Within r²SCANh, orthorhombic AgAlCdTe3 [C222, #21] is found to have a calculated E_g^dir of 1.73 eV, a calculated energy gap including spin-orbit interaction of 1.53 eV, a theoretical density of 5.44 g/cm³ and an energy relative to competing phases of 16 meV/atom.